Computed values

HSE06 on r2SCAN+rVV10 geometries predicts that C-doped polar orthorhombic Hf0.5Zr0.5O2 (Pca2₁) with C on 3.12% of cation sites (cell relaxed to zero stress, single Zr16Hf15CO64 SQS, all units switched together via the tetragonal structure) (remark: the tetragonal structure is distorted) has a calculated VBM–CBM gap (at the transition state) of 5.8 eV.
HSE06 on r2SCAN+rVV10 geometries predicts that wurtzite AlN with 12.5% Mg and 12.5% Sn on the cation sublattice (stress-free, single Al36Mg6Sn6N48 special quasirandom structure, lowest-barrier path found without constraints for polarization reversal in 48 formula units) has a calculated VBM–CBM gap (at the transition state) of 2.8 eV.
LDA gives Ca+Ta co-substituted rocksalt GaN (cation-site fractions: 4.17% Ca, 2.08% Ta) (fully relaxed, single Ga45Ca2TaN48 SQS) (remark: the same calculation in HSE06 missed its lab check) a calculated VBM–CBM gap (counting any defect levels) of 0.5 eV.
HSE06 on r2SCAN+rVV10 geometries gives polar orthorhombic (Pca21) Hf0.5Zr0.5O2 with La on 6.25% of the cation sites and compensating vacancies on 1.56% of the O sites ((111) film at +3% biaxial strain, one quasi-random Hf15Zr15La2O63 cell, lowest unconstrained path found for polarization reversal in 32 formula units) a calculated VBM–CBM gap (at the transition state) of 5.0 eV.
HSE06 on r2SCAN+rVV10 geometries predicts that zinc blende GaN with Ti on 12.5% of the cation sites and compensating vacancies on 4.17% of the cation sites (stress-free, one quasi-random Ga40Ti6N48 cell) (remark: this method missed its lab check) has a calculated VBM–CBM gap (counting any defect levels) of 2.6 eV.
HSE06 on r2SCAN+rVV10 geometries predicts that polar orthorhombic HfO2 with both Si substitution (6.25% of cation sites) and uncompensated O-site vacancies (1.56% of O sites) (fully relaxed, single Hf30Si2O63 SQS) (remark: not checked against measurements) has a calculated VBM–CBM gap (counting any defect levels) of 2.5 eV.
HSE06 on r2SCAN+rVV10 geometries predicts that wurtzite Al0.67Sc0.33N doped with 8.33% In on the cation sites (stress-free, single Al28Sc16In4N48 special quasirandom structure, lowest-barrier path found without constraints for polarization reversal in 48 formula units) has a calculated VBM–CBM gap (at the transition state) of 3.9 eV.
HSE06 on r2SCAN+rVV10 geometries predicts that polar orthorhombic Hf0.5Zr0.5O2 (space group 29) with cation-site Mg at 3.12% and compensating O vacancies on 1.56% of the O sublattice ((111) layer, 0% biaxial strain, one quasi-random Zr16Hf15MgO63 structure, lowest polarization-inversion path found with no constraint on the path, 32 formula units) has a calculated VBM–CBM gap (at the transition state) of 5.7 eV.
DD-PBE0 on r2SCAN+rVV10 geometries gives Ruddlesden-Popper Sr3Ti2O7 with 2 La for Sr and 2 Al for Ti in 2 formula units (lowest arrangement found, stress-free, space group Cmcm) (remark: not checked against measurements) a calculated VBM–CBM gap of 5.0 eV.
HSE06 on r2SCAN+rVV10 geometries gives polar orthorhombic (Pca21) HfO2 with La on 6.25% of the cation sites and Ta on 6.25% of the cation sites (at zero stress, one Hf28La2Ta2O64 SQS realization, spatially uniform switching, roles of polar and spacer layers exchanged) (remark: another path to the same state is lower) a calculated VBM–CBM gap (at the transition state) of 5.7 eV.
HSE06 on r2SCAN+rVV10 geometries gives polar orthorhombic (Pca21) Hf0.5Zr0.5O2 with Sb on 18.8% of the cation sites and compensating vacancies on 4.69% of the O sites (stress-free, one quasi-random Hf13Zr13Sb6O61 cell) (remark: not checked against measurements) a calculated VBM–CBM gap (counting any defect levels) of 3.4 eV.
HSE06 predicts that wurtzite ZnO doped with 25% Mg on the cation sites (fully relaxed, single Zn36Mg12O48 SQS) (remark: this method missed its lab check) has a calculated VBM–CBM gap (counting any defect levels) of 3.1 eV.
HSE06 on r2SCAN+rVV10 geometries gives wurtzite Al0.67Sc0.33N doped with 2.08% In on the cation sites (stress-free, single Al31Sc16InN48 special quasirandom structure, lowest-barrier path found without constraints for polarization reversal in 48 formula units) a calculated VBM–CBM gap (at the transition state) of 4.0 eV.
HSE06 on r2SCAN+rVV10 geometries gives polar orthorhombic (Pca21) HfO2 with Y on 6.25% of the cation sites and Ta on 6.25% of the cation sites (at zero stress, one Hf28Y2Ta2O64 SQS realization, spatially uniform switching, roles of polar and spacer layers exchanged) (remark: another path to the same state is lower) a calculated VBM–CBM gap (at the transition state) of 5.8 eV.
HSE06 on r2SCAN+rVV10 geometries predicts that wurtzite GaN doped with 8.33% Sc on the cation sites ((0001) layer, +3% biaxial strain, one quasi-random Ga44Sc4N48 structure, lowest polarization-inversion path found with no constraint on the path, 48 formula units) has a calculated VBM–CBM gap (at the transition state) of 2.8 eV.
PBEsol predicts that Sb-doped orthorhombic Pbcn HfO2 with 18.8% of cation sites doped and charge-compensating O vacancies on 4.69% of O sites (fully relaxed, single Hf26Sb6O61 SQS) (remark: not checked against measurements) has a calculated VBM–CBM gap (counting any defect levels) of 2.3 eV.
PBEsol gives tetragonal P42/nmc Hf0.25Zr0.75O2 with Ce substituting 3.12% of the cations (fully relaxed, single Zr24Hf7CeO64 SQS) (remark: not checked against measurements) a calculated VBM–CBM gap (counting any defect levels) of 2.5 eV.
LDA predicts that anatase TiO2 ((100) film at -0.5% biaxial strain, space group Imma) (remark: not checked against measurements) has a calculated VBM–CBM gap of 2.1 eV.
HSE06 on r2SCAN+rVV10 geometries predicts that antipolar orthorhombic (Pbca) ZrO2 with Si on 6.25% of the cation sites (clamped to the polar phase's (111) plane at +2% biaxial strain, in its own lowest orientation, one quasi-random Zr30Si2O64 cell) (remark: not checked against measurements) has a calculated VBM–CBM gap (counting any defect levels) of 5.0 eV.
HSE06 on r2SCAN+rVV10 geometries gives zinc blende Al0.75Sc0.25N with O on 6.25% of the anion sites and compensating vacancies on 2.08% of the cation sites (stress-free, one quasi-random Al35Sc12N45O3 cell) (remark: this method missed its lab check) a calculated VBM–CBM gap (counting any defect levels) of 3.2 eV.
HSE06 on r2SCAN+rVV10 geometries gives polar orthorhombic (Pca21) HfO2 with Al on 6.25% of the cation sites and compensating vacancies on 1.56% of the O sites ((001) film at -3% biaxial strain, one quasi-random Hf30Al2O63 cell) (remark: not checked against measurements) a calculated VBM–CBM gap (counting any defect levels) of 5.5 eV.
r2SCAN predicts that P42/nmc tetragonal ZrO2, Be on 6.25% of cation sites, compensating O vacancies on 3.12% of O sites (fully relaxed, single Zr30Be2O62 SQS) (remark: not checked against measurements) has a calculated VBM–CBM gap (counting any defect levels) of 4.5 eV.
HSE06 on r2SCAN+rVV10 geometries gives perovskite CaTiO3 with 2 substitutional La_Ca and 1 V_Ca in 8 formula units (Pmm2 symmetry, lowest in energy of the configurations tested, relaxed at zero stress) (remark: not checked against measurements) a calculated VBM–CBM gap of 4.1 eV.
HSE06 on r2SCAN+rVV10 geometries predicts that NaCl-type AlN with Sc substituting 12.5% of the cations (fully relaxed, single Al42Sc6N48 SQS) (remark: this method missed its lab check) has a calculated VBM–CBM gap (counting any defect levels) of 3.9 eV.
DD-PBE0 on r2SCAN+rVV10 geometries gives anatase TiO2 with 4 Al for Ti and 4 Sb for Ti in 8 formula units (lowest arrangement found, stress-free, space group P2/c) (remark: not checked against measurements) a calculated VBM–CBM gap of 5.6 eV.
HSE06 on r2SCAN+rVV10 geometries predicts that layered hexagonal GaN constrained to remain unbuckled with Sc/(total cations) = 16.7% and the dopants filling entire cation rows along the c direction (relaxed lattice, Ga40Sc8N48 simulation cell) (remark: this method missed its lab check) has a calculated VBM–CBM gap (counting any defect levels) of 2.8 eV.
HSE06 on r2SCAN+rVV10 geometries predicts that wurtzite-type GaN doped with zinc on 2.08% of the cation sites and oxygen on 2.08% of the anion sites (fully relaxed, single Ga47ZnN47O SQS) (remark: this method missed its lab check) has a calculated VBM–CBM gap (counting any defect levels) of 3.2 eV.
PBEsol predicts that Ge-doped polar orthorhombic ZrO2 (Pca2₁) with Ge on 6.25% of cation sites (in-plane cell vectors of the polar phase's (111) plane scaled by +1% biaxial strain, own orientation of lowest energy, one special quasi-random Zr30Ge2O64 cell) (remark: not checked against measurements) has a calculated VBM–CBM gap (counting any defect levels) of 3.7 eV.
HSE06 on r2SCAN+rVV10 geometries gives orthorhombic Pca21 ZrO2 in which Ce occupies 12.5% of the cation sites as a cluster of neighbouring dopants (homogeneous switching, Pca2_1 → Pbcm → Pca2_1 with O crossing the cation planes, stress-free Zr28Ce4O64 cell) a calculated VBM–CBM gap (at the transition state) of 3.9 eV.
r2SCAN+rVV10 gives a 180° domain wall of (110) orientation in HfO2 in its polar orthorhombic Pca2_1 structure (with the tetragonal pattern reversed and the polar layers in register) (remark: not checked against measurements) a calculated VBM–CBM gap (of a single domain, on the supercell's k-mesh) of 5.0 eV, a calculated VBM–CBM gap (with the walls, on the supercell's k-mesh) of 5.0 eV, a valence band edge relative to the single-domain value of -0.02 eV and a CBM relative to the single-domain CBM of -0.05 eV.
r2SCAN gives zinc blende GaN co-doped with 12.5% Zn and 12.5% Hf on the cation sites (fully relaxed, single Ga36Zn6Hf6N48 SQS) (remark: the same calculation in HSE06 missed its lab check) a calculated VBM–CBM gap (counting any defect levels) of 1.8 eV.
PBEsol predicts that monoclinic (P21/c) Hf0.5Zr0.5O2 with Sc on 6.25% of the cation sites, compensating vacancies on 1.56% of the O sites and uncompensated vacancies on 1.56% of the O sites (stress-free, one quasi-random Hf15Zr15Sc2O62 cell) (remark: not checked against measurements) has a calculated VBM–CBM gap (counting any defect levels) of 1.4 eV.